DFT results

| compound | symmetry | system | method | remark | result |
|---|---|---|---|---|---|
| ditantalum nitride (Ta₂N) | P3̄m1 | W randomly substituted for Ta, concentration 18% on the tantalum sublattice, 12.1 per 100 sites overall | r²SCAN on PBEsol geometries | - | rough share of the projected density of states at the Fermi level (on N) 6 %; rough share of the projected density of states at the Fermi level (on W) 24 % |
| Cu(111) (clean surface) | - | O atom (in CO; bonded to C; one of 2 alike) of the adsorbed product of the step W(CO)5* → W(CO)4* + CO* (earlier: W(CO)6 dissociates at its bond to CO), 1.14 nm⁻² coverage | r²SCAN on r²SCAN+rVV10 geometries | the product may have lower forms | Bader charge of O (ground state) -1.04 e; Bader charge of O (with the core hole, counting its charge) -0.71 e; adsorbate's gain of Bader electrons with the core hole (which overstates the charge transfer) 1.02 |